Simulation summary

With PBE, we obtain for the (11-20) facet of BaNiAs in P63/mmc (non-spin-polarized) a vacuum work function of 3.0 eV. With r2SCAN, we obtain for H in an interstitial position in Sc2Ir5BeB2 in P4/mbm an interstitial hydrogen binding energy of -0.37 eV, a change in cell volume induced by one extra hydrogen atom of 3.6 Å³ and a M_tot(host cell + one H atom) − M_tot(host cell) of 0.00 μ_B. Calculations on SrCa2(O2)3 in C2/c with HSE06 yield a calculated smallest direct band-gap energy Eg,dir of 5.25 eV. With r2SCAN, we obtain for the (0001) surface of KTh2ZrAs4 in R-3m an E_surf of 0.5 J/m2. Calculations on the (100) facet of CeRu2OsB2 in Cmmm with r2SCAN+rVV10 yield a vacuum work function of 4.1 eV. With r2SCAN, we obtain for WOs3B4 in Fmm2 a formation energy of -0.2 eV per atom. Calculations on V3Zn2Ga2Al5 in I4/mmm with r2SCAN yield a formation energy of -0.2 eV per atom. Calculations on Ca2CuSi2 in Cmcm with r2SCAN yield a net spin moment of 0.0 μ_B/atom. With r2SCAN, with faces that a learned potential relaxed and DFT didn't, we obtain for MgAlF5 in C2/c a formation energy of a 5 nm nanoparticle from MLIP-relaxed slabs (no DFT relaxation) of -3.740 eV per atom. With r2SCAN, we obtain for Ac3Al3Si3O12N2 in C2 a donor level depth EC − ED (hydrogenic model) of 55.21 meV, a hydrogenic donor radius of 9.4 Å and a static dielectric constant for point-charge screening of 14.2. With G0W0@r2SCAN, we obtain for Cs2CdS2 in I4/mmm a lowest direct r2SCAN+G0W0 bandgap of 3.94 eV and a smallest vertical gap minus band gap by single-shot GW on r2SCAN orbitals of 0.00 eV. With r2SCAN+rVV10, we obtain for the (001) facet of SnGeO2 in P21 an ionisation potential (IP) with the slab's exchange-correlation functional of 5.27 eV and a χ (same functional as the slab calculation) of 3.30 eV.